Computed values

According to transition-state theory on optB88-vdW//r2SCAN+rVV10, bis(cyclopentadienyl)cobalt adsorbed on a full inhibitor layer of acetic acid (bound by AcOH + OH* → C2H3O2* + H2O; 0.7 per nm²) on methyl-terminated amorphous SiO2 with residual OH (2.8 Si-CH3 and 1.4 OH per nm²), a model of SiOCH (lateral cell area: 1.45 nm²) (remark: not checked against measurements; one patch of a glass that a learned potential made; the slab may have a lower form; with estimated vibrations) has an Arrhenius activation energy for molecular desorption (250 °C) of 0.64 eV, a log10 of the first-order rate constant for molecular desorption in s⁻¹ at 150 °C of 8.6, a log10 of the first-order rate constant for molecular desorption in s⁻¹ at 250 °C of 10.0 and a log10 of the first-order rate constant for molecular desorption in s⁻¹ at 350 °C of 11.0.